Calculated properties

With r2SCAN+rVV10, we obtain for N2 on the bare copper (111) surface (molecular adsorption, coverage 1.14 nm⁻²) a deformation energy of the surface of 0.06 eV, a deformation energy of the adsorbate of 0.01 eV, an interaction energy of the deformed adsorbate and surface of -0.19 eV, a nonlocal dispersion term of the adsorption energy of -0.14 eV, a zero-point energy change on adsorption of 0.04 eV and a highest harmonic wavenumber of the adsorbate of 2300 cm-1.